DFT results

Compound  Symmetry  Case  Method  Remark  Result  observed
full-Heusler FeCo2Ge  -  -  SCAN  -  average electron speed at the Fermi level 9.333 10⁵ m/s; largest atomic spin magnetic moment 3.082 Bohr magnetons  -
CsKHfF6  P3m1  (0001)-plane biaxial strain: -2.4%  DFT (PBEsol)  -  strain energy 4.002 meV/atom; mean in-plane stress (negative in compression) -1.243 GPa  -
ordered ZrSi0.5Ge0.5Te4  Pmmm  -  DFT (PBEsol)  -  average volume per atom 30 Å^3/atom  -
MgO  -  freestanding sheet  WC  -  frequency of the highest optical mode at Γ in the computed cell 641.7 cm⁻¹  -
OsRh3B8  Amm2  (001)-plane biaxial strain: -1.6%  DFT-LDA  -  lattice parameter along the a axis 4.538 angstrom; length of lattice vector b 5.701 angstrom; c-axis lattice parameter 8.040 angstrom; crystallographic density Dx 9.348 g/cm³; mean nearest-neighbor separation 1.879 angstrom; shortest Os nearest-neighbour distance 2.133 angstrom  -
NbAg  Pmma  -  rev-vdW-DF2  -  D(E) averaged from about 0.2 eV below to about 0.2 eV above EF 0.639 states/eV per atom; average electron speed at the Fermi level 4.548 10⁵ m/s  -
SnO2  P63mc  (0001)-plane biaxial strain: +4.5%  PBE+D3(BJ)  -  lattice parameter along the a axis 3.377 angstrom; crystallographic density Dx 6.267 g/cm³; mean nearest-neighbor separation 2.157 angstrom; shortest Sn nearest-neighbour distance 2.150 angstrom; maximum distance from Sn to its first-shell neighbors 2.171 angstrom; (0001) out-of-plane strain -8.159 %  unstrained SnO2 (cassiterite, P42/mnm): density 6.993 g/cm³
Ti  P6/mmm  -  DFT (PBEsol)  -  frequency of the lowest Γ-point optical mode (negative values denote imaginary frequencies) 133.9 cm⁻¹  -
ZnMnO3  I4/mcm  -  HSE06 hybrid DFT  doubtful: the step to a band edge, which was taken from another method's bands, may not hold here  calculated bandgap 1.9 eV  -
ordered AlSe0.5S0.5  R3m  -  DFT-LDA  -  calculated minimum direct band gap 2.194 eV  -
PbAl2ZrO6  P4/mmm  -  r2SCAN meta-GGA  -  average volume per atom 10 Å^3/atom  -
ordered AgTa0.5Nb0.5O3  R-3  +2% [0001] uniaxial strain, lateral dimensions fixed  HSE06@PBE  -  calculated minimum direct band gap 3.465 eV  -